a shorted capacitor of wurtzite Al0.67Sc0.33N (0001) between Pt(111) electrodes, 8 cation planes thick, ordered alloy with zigzag chains of the rarer cation, fcc Pt strained to fit the film, abrupt single-domain model, with Hf in place of all the outermost cations at its top interface by r2SCAN+rVV10 (remark: not checked against measurements) => ΔΦ$_{Bn}$ (mean of top and bottom interfaces, up minus down polarization) -0.94 eV, E$_{up}$ − E$_{down}$ per unit area -0.83 J/m^2, V$_{top}$ for equally stable P↑ and P↓ states (first order) 0.42 V
N$_2$H$_4$* → 2 NH$_2$* on NH-precovered Mo(321) (12.6 NH/nm²), 1.11 nm² cell by rev-vdW-DF2 (remark: not checked against measurements) => reaction energy with each species adsorbed separately -3.93 eV
a single Pt adatom at a B step (with a triangular microfacet) of Ti(0001) by transition-state theory on r2SCAN+rVV10 with PBEsol's prefactor (remark: this method missed its lab check on barriers; only a scale, as the barrier is under 3 kT) => jump rate per path parallel to the step at its foot, 400 °C 9.3e+10 s⁻¹
AlI2 adsorbed on Al/Co-terminated CoAl(110) precovered with 6.6 Cl per nm², 0.91 nm² cell by optB88-vdW//rev-vdW-DF2 (remark: the same calculation in rev-vdW-DF2 missed its lab check on clean surfaces; an adsorbed state may be short-lived) => ΔE$_f$ (vs. Al(s), HI(g), H$_2$(g)) -3.61 eV